Simulation summary

Task: estimate the SevenNet-l3i5+D3(BJ) (machine-learned potential) result for RbAlHf2S5O (Amm2, no. 38) (remark: doubtful: the cell and its end members may not have kept one structure).
Answer: alloy formation enthalpy from the P4/mmm parent compounds RbAlHf2O6 and RbAlHf2S6 -26.19 meV/atom